DFT results

compound & case & theory & remark & Arrhenius activation energy of the reaction from the adsorbed state (250 °C) [eV] & log10 of the rate constant of the reaction from the adsorbed state in s⁻¹ (250 °C) & log10 of the reverse rate constant in s⁻¹ (250 °C) & Arrhenius activation energy of desorption of the gaseous product (250 °C) [eV] & log10 of the rate constant of desorption of the gaseous product in s⁻¹ (250 °C) & log10 of the reaction probability per collision (250 °C) \\
\hline
a-HfO$_{2}$ substrate with 6.7 OH per nm² after the Ru(DMBD)(CO)$_{3}$ precursor has reacted to give surface-bound Ru(DMBD)(CO)$_{2}$ and free CO & reaction Ru(dmbd)(CO)2* + H2 → Ru(dmbd)(CO)2(H2) (which leaves the surface), 1.19 nm² periodic slab, gas held at 10 Pa & transition-state theory on HSE06-D3(BJ)//r2SCAN+rVV10 & not checked against measurements; one patch of a glass that a learned potential made; the precursor's own reaction is doubtful & 0.67 & 6.4 & 8.0 & 0.86 & 9.6 & -6.9 \\